Calculated properties

formula  space group  case  method  remark  result
β-Si3N4(0001) with 6.0 NH2 and 6.0 NH per nm²  -  band of the scissor of NH2 bonded to Si (6 modes per cell) at the reacting site before the step N-MoF5* + NH3 → N-MoF4(NH2)* + HF (earlier: MoF6 binds at N-H and loses F as HF; one surface proton had also moved), 1.5 nm² cell  r2SCAN+rVV10  such values missed their lab check in r2SCAN+rVV10  intensity-weighted average harmonic wavenumber 1550 1/cm; vibrational wavenumber in the harmonic approximation with hydrogen exchanged for deuterium 1159 1/cm
hydrogen-covered 2×1 silicon (001) surface  -  band of the bend of SiH bonded to three Si (2 modes per cell) at the reacting site before the step BH3(g) + H* → BH2* + H2(g) (at a surface Ge atom next to Si), 2.4 nm² surface cell  rev-vdW-DF2  -  intensity-weighted average harmonic wavenumber 592 1/cm
low quartz (silicon dioxide)  -  (H_i–V_O) defect complex, charge +1, C1 symmetry, local vibrational mode: the highest of 2 found about its light atoms, mainly a stretch of Si-H  HSE06 at r2SCAN's lattice  further local modes may be missing  ω_harm 2329 1/cm
bixbyite In2O3  Ia-3  N on O's site next to interstitial H, charge 0, C1 symmetry, local vibrational mode: the 3rd highest of 4, a bend or wag of H across its bond to N  r2SCAN  -  ω_harm 792 1/cm